Simulation summary

HSE06 gives Va_O in rutile titanium dioxide (space group #136) (charge 0, spin 1, about C1 symmetry, nucleus: Ti with 6 O at 1.98 to 2.05 Å, 7.52 Å from the atom with the most spin) (remark: not checked against measurements) a C_Q(⁴⁷Ti) of 33.9 MHz and an EFG asymmetry parameter η of 0.16.